{"compound": "LiScSn", "space_group": "P63/mmc", "system": "spin-unpolarized", "method": "DFT-r2SCAN", "volumetric mass density [g/cm^3]": 4.69, "cohesive energy Ec [eV/atom]": 3.60, "DOS at the Fermi level [per eV per atom]": 0.28}
{"compound": "PmMg3Bi3", "space_group": "P63/mmc", "method": "DFT-r2SCAN", "volumetric mass density [g/cm^3]": 6.24, "formation energy ΔEcp relative to the most competing phases [meV atom⁻¹]": 46}
{"compound": "Mn2VF6", "space_group": "P-31m", "method": "DFT-r2SCAN", "volumetric mass density [g/cm^3]": 4.09, "formation energy ΔEcp relative to the most competing phases [meV atom⁻¹]": 38, "cohesive energy Ec [eV/atom]": 4.73}
{"compound": "CrFeCoSi", "space_group": "F-43m", "method": "DFT-PBE", "volumetric mass density [g/cm^3]": 7.33, "formation energy ΔEcp relative to the most competing phases [meV atom⁻¹]": 76, "cohesive energy Ec [eV/atom]": 4.94, "DOS at the Fermi level [per eV per atom]": 0.63}